Task: estimate the PBEsol + Landauer transport result for Ni at the Σ3 (112) symmetric tilt boundary with a [1-10] tilt axis in fcc rhodium (substitutional at Rh site, 5.65 solute atoms/nm²) (remark: the same calculation in r2SCAN missed its lab check on pure metals' clean boundaries; the functionals differ widely on the added resistance; what a magnetic solute adds depends strongly on the functional; the functionals differ on the solute's moment; may not be converged; its magnetic state is unsure).
Answer: spin-up areal resistance 0.740 fΩ m² and spin-down specific resistance 0.740 fΩ m²

Task: estimate the LDA + Landauer transport result for the Σ3 (112)[1-10] symmetric tilt grain boundary in L1₂ Al3Sc with Mn at the Al site (number of solute atoms per unit GB area = 1.22 nm⁻²) (remark: the same calculation in r2SCAN missed its lab check on pure metals' clean boundaries; what a magnetic solute adds depends strongly on the functional; may not be converged).
Answer: spin-up areal resistance 3.80 fΩ m² and spin-down specific resistance 3.46 fΩ m²

Q: What does PBEsol + Landauer transport give for substitutional Mn on the Ni site at the Σ7(321)[-111] symmetric tilt grain boundary in CsCl-type NiAl (number of solute atoms per unit GB area = 1.09 nm⁻²) (remark: the same calculation in r2SCAN missed its lab check on pure metals' clean boundaries; what a magnetic solute adds depends strongly on the functional; may not be converged)?
A: The spin-up areal resistance is 1.41 fΩ m² and the spin-down specific resistance is 1.77 fΩ m².

Task: estimate the r2SCAN + Landauer transport result for Co substituting for Al at the Σ5 (210)[001] symmetric tilt grain boundary in CsCl-type RuAl (2.51 solute atoms per nm²) (remark: this method missed its lab check on pure metals' clean boundaries; the functionals differ widely on the added resistance; what a magnetic solute adds depends strongly on the functional; the functionals differ on the solute's moment; may not be converged).
Answer: spin-up areal resistance 4.06 fΩ m² and spin-down specific resistance 4.14 fΩ m²

Task: estimate the PBEsol + Landauer transport result for Mn-for-Si substitution at the Σ3 (112)[1-10] STGB of fluorite-structured CoSi2 (number of solute atoms per unit GB area = 2.89 nm⁻²) (remark: the same calculation in r2SCAN missed its lab check on pure metals' clean boundaries; what a magnetic solute adds depends strongly on the functional; may not be converged).
Answer: spin-up areal resistance 4.04 fΩ m² and spin-down specific resistance 3.98 fΩ m²

Task: estimate the PBEsol + Landauer transport result for the (21-31) twin-matrix interface in HCP titanium (remark: the same calculation in r2SCAN missed its lab check; may depend on the cell's size; its magnetic state is unsure).
Answer: spin-up areal resistance 5.55 fΩ m² and spin-down specific resistance 5.55 fΩ m²